First-principles data

tetragonal ordered ZnS0.5Se0.5 (space group P-4m2) (+1.6% biaxial strain in the (001) plane) was studied in GGA-PBEsol, where its min. optical phonon freq. at Γ (imag. as negative) equals 62.57 cm^-1, its orientationally averaged electronic relative permittivity ε_r,∞ equals 6.776, its orientationally averaged refractive index in the long-wavelength limit equals 2.603 and its birefringence Δn (n_e − n_o) equals -0.034.
orthorhombic SrCd2O3 (space group Cmmm) was studied in BLYP, where its min. optical phonon freq. at Γ (imag. as negative) equals -162.3 cm^-1.
tetragonal ordered In0.5Al0.5P (space group I-42d) (-1.5% biaxial strain in the (001) plane) was studied in PET-OMat-S (machine-learned potential), where its min. optical phonon freq. at Γ (imag. as negative) equals 79.41 cm^-1.
Within GGA-PBEsol, tetragonal TaAu (space group P4/nmm) (-1.2% uniaxial strain along [100]) is found to have a min. optical phonon freq. at Γ (imag. as negative) of 49.91 cm^-1.
triclinic YZr4O9 (space group P1) (at 10 GPa) was studied in GGA-PBEsol, where its min. optical phonon freq. at Γ (imag. as negative) equals 118.5 cm^-1.
monoclinic Cu2CdSiS2Te2 (space group C2) was studied in r²SCAN+D3(BJ)-ATM, where its min. optical phonon freq. at Γ (imag. as negative) equals 52.16 cm^-1.
Sc2HfN3 (space group I4/mmm) was studied in HSE, where its min. optical phonon freq. at Γ (imag. as negative) equals 183.6 cm^-1.
rhombohedral La2CoSn (space group R3m) was studied in GGA-PBEsol, where its min. optical phonon freq. at Γ (imag. as negative) equals 80.63 cm^-1.
tetragonal HfSiO4 (space group I4_1/amd) (+1.5% uniaxial strain along [001], other dimensions held) was studied in HSE, where its min. optical phonon freq. at Γ (imag. as negative) equals 144.0 cm^-1.
rhombohedral In3P2 (space group R-3m) (on the lattice of In3As2) was studied in GGA-PBEsol, where its min. optical phonon freq. at Γ (imag. as negative) equals 54.28 cm^-1.
Within MACE-MPA-0 (machine-learned potential), monoclinic Pb3ZnSeTe3 (space group Pm) is found to have a min. optical phonon freq. at Γ (imag. as negative) of 25.43 cm^-1.
Within r²SCAN, trigonal ReFePd (space group P3m1) (remark: not the ground state; doubtful) is found to have a min. optical phonon freq. at Γ (imag. as negative) of 78.30 cm^-1.
Within r²SCAN, tetragonal MgCu2GeSe4 (space group I-42m) (+3% uniaxial strain along [001]) is found to have a min. optical phonon freq. at Γ (imag. as negative) of 62.03 cm^-1.
Within r²SCAN+D4, K2NiF4-type Ca2SiO4 (space group I4/mmm) is found to have a min. optical phonon freq. at Γ (imag. as negative) of 204.5 cm^-1, an orientationally averaged electronic relative permittivity ε_r,∞ of 3.499, an orientationally averaged refractive index in the long-wavelength limit of 1.871 and a birefringence Δn (n_e − n_o) of 0.006. Experimentally, Ca2SiO4 (β (larnite), P21/c) has a refractive index of 1.715 (at 589 nm). Experimentally, Ca2SiO4 (β, P21/c) has a size of the birefringence of 0.016.
Within PET-OMat-S (machine-learned potential), Mo2IrSi3 (space group P4/mmm) (+3% biaxial strain in the (110) plane, other dimensions held) is found to have a min. optical phonon freq. at Γ (imag. as negative) of -52.41 cm^-1.
Within r²SCAN, chalcopyrite CdGeAs2 (space group I-42d) (-1.5% uniaxial strain along [110]) is found to have a min. optical phonon freq. at Γ (imag. as negative) of 46.12 cm^-1.